Simulation summary

PET-OMat-S (machine-learned potential) run on Ga2Cu3Pd3 (space group No. 47) finished: K0 = 144 GPa
r2SCAN meta-GGA run on Al4Cu6Rh3Ag3 (space group No. 8) finished: average volume per atom = 13.6 Å3/atom
PET-OMAD-S (machine-learned potential) run on Ag4Sc4Te7Se (space group No. 160) finished: average volume per atom = 25.3 Å3/atom
r2SCAN meta-GGA run on PtNi2In (space group I-4m2) finished: density of states N(E) averaged over approximately EF ± 0.2 eV = 1.247 states/eV per atom, Fermi velocity averaged over the Fermi surface = 2.421 10⁵ m/s